Computed values

CoSi2(111) (bare, Si-Co-Si termination), C atom (bonded to 3 H and N; one of 4 alike) of intact adsorbed Zr(NEtMe)4, surface coverage 0.91 nm⁻² | r2SCAN ΔSCF on r2SCAN+rVV10 geometries (remark: not checked against measurements) | core-level C 1s binding-energy shift (relative to C bonded to 3 H and N in gaseous Zr(NEtMe)4, after adding the adsorbate-free surface's work function) -0.22 eV | initial-state part of the C 1s shift (relative to C bonded to 3 H and N in gaseous Zr(NEtMe)4, after adding the adsorbate-free surface's work function) 1.77 eV | final-state (screening) part of the C 1s shift (relative to C bonded to 3 H and N in gaseous Zr(NEtMe)4, after adding the adsorbate-free surface's work function) -1.99 eV
Zn+Si co-substituted rocksalt GaN (cation-site fractions: 25% Zn, 25% Si), relaxed lattice parameters and positions (zero stress), one Ga24Zn12Si12N48 SQS, no configurational averaging | r2SCAN+rVV10 | effective coordination number (ECN) of N 5.0 | average bond distance of N to its bonded neighbors 2.028 angstrom
gas-phase reaction Zn(vinyl)Cl → ZnHCl + C2H2 | transition-state theory on r2SCAN-D4//PBE0-D3(BJ) (remark: not checked against measurements) | log10 k∞ (s⁻¹) at 200 °C -13.9 | log10 k∞ (s⁻¹) at 300 °C -9.1 | log10 k∞ (s⁻¹) at 400 °C -5.7
Rh(CF3C(O)CC(CF3)O)(ads) on Rh(111) | RPBE//rev-vdW-DF2 (remark: the same calculation in rev-vdW-DF2 missed its lab check) | reaction energy of formation from solid rhodium and the gases H2O, CH4, HF and H2 13.45 eV
clean RuAl(110) slab, C atom (bonded to 3 H and N, and to Ru of the surface; one of 2 alike) of intact adsorbed Sn(NMe2)4, surface coverage 1.00 nm⁻² | r2SCAN+rVV10 (remark: partly dissociated, with a bond stretched by over 18%; at best metastable, as a reacted form is lower) | shortest C–H bond 1.10 angstrom | largest bond length d(C–H) 1.16 angstrom | d_C-N 1.44 angstrom | bond length between adsorbate C and surface Ru 2.51 angstrom | Δz above the uppermost heavy atom of the adsorbate-free surface 2.4 angstrom
antipolar orthorhombic (Pbca) HfO2 with Y on 12.5% of the cation sites and Ta on 12.5% of the cation sites, stress-free, one quasi-random Hf24Y4Ta4O64 cell | DFT-LDA (remark: not checked against measurements) | E − E_Pca2_1 -15.5 meV per formula unit
Ga-doped tetragonal (P42/nmc) Hf0.5Zr0.5O2 with Ga on 6.25% of cation sites and compensating vacancies on 1.56% of O sites, εxx = εyy = -2% referred to the polar phase's (001) plane, this phase's own lowest-energy orientation, one SQS realization, Hf15Zr15Ga2O63 | r2SCAN+rVV10 (remark: the tetragonal cell is distorted, and is tetragonal only on average) | effective coordination number (ECN) of Ga 4.0 | average bond distance of Ga to its bonded neighbors 1.868 angstrom | effective coordination number (ECN) of Hf 6.4 | average bond distance of Hf to its bonded neighbors 2.116 angstrom | effective coordination number (ECN) of Zr 6.4 | average bond distance of Zr to its bonded neighbors 2.134 angstrom
amorphous In-Zn oxide (In:Zn = 1:1), H atom (neighbours Zn at 1.64 Å (which has 3 O), In at 2.09 Å (5 O), In at 2.31 Å (4 O); nearest O at 2.36 and 2.36 Å) at interstitial H (charge -1; as H on metal; nearest metals Zn at 1.6 Å, In at 2.1 Å, In at 2.3 Å, Zn at 2.6 Å and Zn at 3.1 Å) | HSE06 on r2SCAN geometries (remark: such values missed their lab check, which had only other elements; a learned potential made the glass; usually not the lowest form at this charge; includes a lasting rearrangement of the glass) | ²H quadrupole coupling constant C_Q 0.048 MHz | quadrupole asymmetry parameter η 0.66
otherwise Cl-covered Ge(001)-2×1, reaction Si2H6(g) → SiH3* + SiH3* (dissociative adsorption) at the two atoms of one dimer (bare Ge and bare Ge), 2.56 nm² cell | r2SCAN+rVV10 | zero-point energy correction to the adsorption energy before reaction 0.05 eV | zero-point energy correction to the reaction energy from the separated reactants to the product 0.07 eV
an O vacancy near the interface of amorphous HfO2 on amorphous InGaZn4O7, 4.3 Å into the amorphous HfO2 from interface 2, at a site bonded to 4 Hf | HISS (remark: one site in one model; shallow levels aren't counted; a lower structure may be missing) | stable charge state across the a-InGaZn4O7 band gap 2 e
SiO2 on Si0.5Ge0.5(001) biaxially strained to the Si lattice constant, Si atom (bonded to 1 O at 1.59 Å, 1 Si at 2.30 Å and 1 Ge at 2.33 Å; 0.0 Å from the defect's centre; 1.0 Å into the Si0.5Ge0.5 from the interface) at a Si dangling bond (backed by one Ge, one O and one Si) (charge +1; 1.0 Å into the Si0.5Ge0.5 from the interface) in a stack | hybrid DFT (HSE06) (remark: one small model of the interface; the alloy is an ordered stand-in) | q_Si (IAO, ground state) 0.89 e
amorphous SiO2 with 4.1 OH/nm², reaction O-H* + Ru(dmbd)(CO)3 → O-Ru(CO)3(dmbd·H)* (Ru(dmbd)(CO)3 = tricarbonyl(2,3-dimethylbutadiene)ruthenium) at a full inhibitor layer of trimethoxy(propyl)silane (bound by Si(nPr)(OMe)3 + H* → SiC5H13O2* + CH4O; 2.8 per nm²), A = 1.45 nm² per cell | rev-vdW-DF2//r2SCAN+rVV10 (remark: not checked against measurements; from a constrained structure, not a true saddle; one patch of a glass that a learned potential made; the slab has a lower form) | ETS − E(separated reactants) 5.11 eV | reaction barrier from the adsorbed state 5.67 eV
amorphous ternary oxide containing indium and zinc in a mole ratio of 1 to 3, Zn atom (bonded to 4 O; 2.78 Å from the defect) at an O vacancy holding two H (charge +2; as one H on metal and a hydroxyl; the missing O was bonded to 3 In and 1 Zn; nearest metals Zn at 2.1 Å, In at 2.1 Å, In at 2.2 Å, In at 2.7 Å and Zn at 2.8 Å) | LAK on r2SCAN geometries (remark: such values missed their lab check; a learned potential made the glass) | ⁶⁷Zn C_Q 25.4 MHz
zinc-blende SiGe (F-43m), Li migration by the interstitial mechanism, an ordered alloy, path: the lowest for long-range travel, charge +1 | DFT (PBEsol) (remark: not checked against measurements) | activation barrier for hopping 0.55 eV
fluorinated α-Al2O3 (0001) surface with an F coverage of 15.3 nm⁻², ligand transfer F* + Al(CH3)3 → CH3* + AlF(CH3)2, which hands CH3 to a top Al atom (originally bonded to 3 O and 3 F), surface area of 1.37 nm² per cell | r2SCAN+rVV10 | zero-point correction to the activation barrier from the adsorbed state -0.01 eV | ZPVE correction to the saddle-point energy relative to isolated reactants 0.00 eV | zero-point correction to the adsorption energy before reaction 0.01 eV
a free-standing (011) film of 8 cation layers cut from monoclinic (P21/c) HfO2, at -1.5% biaxial strain, bare | r2SCAN+rVV10 (remark: not checked against measurements) | out-of-plane distance between metal-ion layers 1 and 2, numbered from each free surface and averaged over the two 1.390 angstrom | out-of-plane distance between metal-ion layers 2 and 3, numbered from each free surface and averaged over the two 2.191 angstrom | out-of-plane distance between metal-ion layers 3 and 4, numbered from each free surface and averaged over the two 1.554 angstrom | out-of-plane distance between metal-ion layers 4 and 5, numbered from each free surface and averaged over the two 2.148 angstrom
gas-phase In(SiH3)2 fragmentation yielding In(SiH3) and SiH3 | ωB97M-V//ωB97X-D3(BJ) (remark: not checked against measurements) | bond dissociation energy D_0 1.30 eV
Si, N_i–N_i, 0 charge state, C_2h symmetry | HSE06 at r2SCAN's lattice | mean bond length d_N–Si from the second N of the defect pair to its 3 nearest Si atoms (64-atom host supercell, 1×1×1 k-mesh) 1.737 angstrom | mean separation of one of the defect's two nitrogen atoms from 3 neighbouring silicon atoms in a cell of 64 lattice sites sampled at one k-point 1.737 angstrom
amorphous ternary oxide containing indium and gallium in a mole ratio of 1 to 1, Ga atom (bonded to 4 O at 1.84 to 1.90 Å), quenched, defect-free, sample ID 4 | HSE06 on r2SCAN geometries (remark: such values missed their lab check; a learned potential made the glass; the sign means little, as η is near 1) | C_Q(⁷¹Ga) 7.1 MHz
interstitial H in amorphous Ga-Zn oxide (Ga:Zn = 5:1), 174-atom sample no. 6, Fermi level at the conduction band minimum, against ½H2 | HISS (remark: a learned potential made the glass; not checked against measurements; includes a lasting rearrangement of the glass) | formation energy of a hydroxyl with two nearby trapped electrons at the most stable site in charge state -1 -0.31 eV
a-InGaZnO4, H atom (of a hydroxyl; nearest O at 0.982 and 1.93 Å; its O has Ga at 1.86 Å (which has 5 O), In at 2.14 Å (5 O)) at interstitial H (charge -1; as a hydroxyl; nearest metals Ga at 2.3 Å, In at 2.8 Å, In at 2.9 Å, In at 3.2 Å and In at 3.3 Å) | HSE06 on r2SCAN geometries (remark: such values missed their lab check, which had only other elements; a learned potential made the glass; it may ionize in a larger cell; metals trap two of the electrons, and in HSE06 such forms are almost never as stable as charge +1) | ²H quadrupole coupling constant C_Q 0.244 MHz | quadrupole asymmetry parameter η 0.08
decomposition of surface-bound Al(C2H5)Br to surface-bound AlBr and C2H5 on aluminum-terminated Al3Ti(110) | harmonic transition-state theory on r2SCAN+rVV10//rev-vdW-DF2 (remark: the same calculation in rev-vdW-DF2 missed its lab check on barriers) | log10 of the forward rate coefficient in s⁻¹ at 200 °C 7.8 | log10 of the forward rate coefficient in s⁻¹ at 300 °C 8.7 | log10 of the forward rate coefficient in s⁻¹ at 400 °C 9.2 | 300 °C reverse rate constant per site at unit coverages, log10(k/s⁻¹) 12.9
P21/c Hf0.25Zr0.75O2 with 3.12% of the cations replaced by Sr, charge-balanced by O vacancies at 1.56% site concentration, relaxed lattice parameters and positions (zero stress), one Zr24Hf7SrO63 SQS, no configurational averaging | DFT (PBEsol) | direction-averaged clamped-strain static permittivity 20.2 | smallest eigenvalue of the static εr tensor at zero strain change 16.7 | middle eigenvalue of the static dielectric tensor at fixed strain 21.2 | largest principal static relative permittivity ε^S 22.7
amorphous multicomponent oxide with In, Ga and Zn cations in a mole ratio of 5:1:3, O atom (bonded to 3 In and 1 Zn; 3.09 Å from the defect) at an O vacancy holding two H (charge 0; as two H on metals; the missing O was bonded to 3 In and 1 Zn; nearest metals In at 2.0 Å, In at 2.5 Å, Zn at 2.5 Å, In at 2.7 Å and In at 2.8 Å) | HSE06 on r2SCAN geometries (remark: such values missed their lab check; a learned potential made the glass; includes a lasting rearrangement of the glass) | ¹⁷O quadrupolar coupling constant C_Q 1.16 MHz